DFT results

Li5Sc6Mg2Al5 (space group P4/mmm) by GGA-PBEsol => formation energy -0.27 eV/atom
Hf3RuB4 (space group Pmmm, no. 47) by r²SCAN => formation energy -0.97 eV/atom
CsRb3Ta4O12 (space group R3m) by r²SCAN => formation energy -2.78 eV/atom
MgNi2B2 (space group I4/mmm) by r²SCAN => formation energy -0.27 eV/atom
Ga2Te11(NH2)2 (space group P1, no. 1) by HSE06+D3 => formation energy -0.20 eV/atom
Li2IrTl (space group F-43m) by r²SCAN => formation energy -0.12 eV/atom
LiSi2N3 (space group Cmc21, no. 36) by rev-vdW-DF2 => formation energy -1.25 eV/atom
sulvanite Cu3NbSe4 by r2SCAN+rVV10 => formation energy -0.58 eV/atom
YB3O6 (space group P1) by r²SCAN => formation energy -2.93 eV/atom
KVWO6 (space group Cc, no. 9) by GGA-PBEsol => formation energy -2.30 eV/atom
SrRu2As2 (space group I4/mmm, no. 139) by r²SCAN => formation energy -0.77 eV/atom
Li2YBiS4 (space group R-3m, no. 166) by GGA-PBE => formation energy -1.31 eV/atom
Ti2O2N (space group P-3m1, no. 164) by r2SCAN+rVV10 => formation energy -2.70 eV/atom
BaCuGe (space group P63/mmc) by r²SCAN => formation energy -0.41 eV/atom
Nd2Ti2O5Se2 (space group C2/m, no. 12) by r²SCAN => formation energy -3.00 eV/atom
AgNbMoO6 (space group P21, no. 4) by r²SCAN => formation energy -2.08 eV/atom
GeP (space group P4/mmm, no. 123) by r²SCAN => formation energy 0.13 eV/atom; vs experiment: GeP (C2/m): formation enthalpy = -21 kJ/mol (298.15 K)
MgInSbTe (space group P3m1, no. 156) by r2SCAN+rVV10 => formation energy -0.47 eV/atom
ZrCl (space group R-3m) by r²SCAN => formation energy -1.53 eV/atom; vs experiment: formation enthalpy = -63 kcal/mol (single crystal, 298.15 K)
BeV2O6 (space group C2/c, no. 15) by r2SCAN+rVV10 => formation energy -2.60 eV/atom
Mo3Tc (space group Fm-3m, no. 225) by r²SCAN => formation energy 0.04 eV/atom
Ti2AuN (space group P63/mmc, no. 194) by r2SCAN+rVV10 => formation energy -1.26 eV/atom
HfAs2 (space group Pnma, no. 62) by r2SCAN+rVV10 => formation energy -0.88 eV/atom
Cs2ZnSnSe4 (space group I-42m) by r²SCAN => formation energy -1.00 eV/atom